Compound	System	Functional	Remark	Result
isolated Na⁰–Pb⁰ atom pair	lowest-lying state found, rV(r)/(Z_1Z_2) in atomic units	scalar-relativistic r²SCAN	not checked against measurements	screening function at an interatomic distance of 0.25 Å 0.166; screening function at an interatomic distance of 0.3 Å 0.128; screening function at an interatomic distance of 0.35 Å 0.101; screening function at an interatomic distance of 0.4 Å 0.0810; screening function at an interatomic distance of 0.45 Å 0.0654; screening function at an interatomic distance of 0.5 Å 0.0530
isolated Ca⁰–Mn⁰ atom pair	lowest-lying state found, rV(r)/(Z_1Z_2) in atomic units	scalar-relativistic r²SCAN	not checked against measurements	screening function at an interatomic distance of 1.1 Å 0.00627; screening function at an interatomic distance of 1.2 Å 0.00432; screening function at an interatomic distance of 1.3 Å 0.00295; screening function at an interatomic distance of 1.4 Å 0.00203; screening function at an interatomic distance of 1.5 Å 0.00138; screening function at an interatomic distance of 1.6 Å 0.000935